Simulation summary

Task: estimate the HSE06 result for the (100) surface plane of jeppeite (potassium hexatitanate) (terminated by a half-occupied layer of O, with K beneath, from the bulk band edges).
Answer: electron affinity 2.4 eV

Task: estimate the r²SCAN+rVV10 result for the (001) surface plane of Zn(TFSI)2 (ZnC4N2S4O8F12) in P21/c, No. 14 (terminated by F (out of NOF), with F, CF, NO (out of NOF), S, OF, S, O, C, O, ZnF4, O, C, O, S, OF, S and NOF beneath, from the bulk band edges).
Answer: ionization energy 8.2 eV

Q: What does r2SCAN give for a defect pair of nitrogen at the oxygen position and aluminum at the gallium position in IGZO (InGaZnO4) in P2/m, No. 10 (modeled as an ordered alloy) (remark: Al_Ga–N_O(+5) may not be converged; N_O(+5) may not be converged)?
A: The binding energy (positive if they attract) (Al_Ga(0) + N_O(+5) → Al_Ga–N_O(+5)) is -0.01 eV.

Q: What does HSE06 give for the (001) surface plane of barium yttrium oxide (BaY2O4) in Pnma, No. 62 (O-terminated, with O and Ba beneath, from the bulk band edges)?
A: The ionization energy is 5.8 eV.

Q: What does DD-RSH-CAM give for a hydrogen interstitial in CdZn2Te3 in Cc, No. 9?
A: The transition level above valence band (+1/-1) is 1.32 eV and the transition level below conduction band (+1/-1) is 1.13 eV.

Task: estimate the r2SCAN result for the (103) surface of UFe2Si2 in I4/mmm (ending in Fe over Si).
Answer: outer atoms move out from slab middle (Fe) -0.52 Å

Task: estimate the r2SCAN result for the (0001) surface plane of rhombohedral boron carbide in R-3m, No. 166 (terminated by a half-occupied layer of C, with 3 B beneath, from the bulk band edges).
Answer: electron affinity 4.4 eV

Q: What does r²SCAN+rVV10 give for the (103) surface of BaMnBiF in P4/nmm (ending in Ba over MnBiF)?
A: The outer atoms move out from slab middle (Ba) is -0.30 Å.

Task: estimate the HSE06 result for the (01-12) surface plane of aluminum sulfide (Al2S3) in R-3c, No. 167 (S-terminated, with Al beneath, from the bulk band edges).
Answer: ionization energy 6.8 eV

Q: What does r2SCAN give for the (001) surface plane of KBiP2S6 in P21, No. 4 (terminated by a half-occupied layer of K, with S beneath)?
A: The outer atoms move out from slab middle (K) is -0.43 Å.

Q: What does r2SCAN give for dilute tantalum at the ruthenium position in Ru2B3 in P63/mmc, No. 194 (remark: with a chemical potential of -0.76 eV for the replaced atom)?
A: The heat of solution from its element is -0.46 eV.

Q: What does HSE06 give for V on Al's site in AlN in F-43m?
A: The transition level above valence band (+2/+1) is 1.47 eV, the transition level below conduction band (+2/+1) is 3.08 eV, the transition level above valence band (+1/0) is 2.44 eV and the transition level below conduction band (+1/0) is 2.12 eV.

Task: estimate the r2SCAN result for the (0001) surface plane of BiRu2O6 in P-31m, No. 162 (Bi-terminated, with 3 O beneath, from the bulk band edges).
Answer: electron affinity 2.6 eV

Task: estimate the r2SCAN result for the (101) surface plane of SrCu2O3 in Cmmm, No. 65 (SrCu2O3-terminated, with SrCu2O3 beneath, from the bulk band edges).
Answer: ionization energy 4.4 eV

Task: estimate the r²SCAN with HSE06 band edges result for dysprosium at the thallium position in Li5TlO4 in P42/nmc, No. 137.
Answer: emission width at 300 K (electron capture at charge +1) 0.65 eV

Q: What does r²SCAN+rVV10 give for LiCrP2S6 in C2/c, No. 15?
A: The volume is 20 Å³/atom.